Simulation summary

Calculations on theta-CuAl2 (I4/mcm, no. 140) with PBEsol (remark: not checked against measurements) yield a SF, summed over both spins of 40.6 Å⁻², an average Fermi velocity of 11.8 ×10⁵ m/s and a density of states at the Fermi level of 0.329 states/(eV atom).